DFT results

r2SCAN+D3(BJ) run on Sb2Se2Te [R3m, No. 160] finished: lowest optical phonon at the zone centre (negative if imaginary) = 45.61 cm⁻¹
DFT-LDA run on HfSn3O8 [Pm, No. 6] finished: calculated smallest direct gap = 2.341 eV